crystal, space group, functional, remark, ΔE_mix vs. P2/m CsRb2InBr4 and P2/m CsRb2InCl4 [meV/atom]
CsRb2InBr2Cl2, P2/m, DFT (r2SCAN), doubtful: the cell and its end members may not have kept one structure, 14.50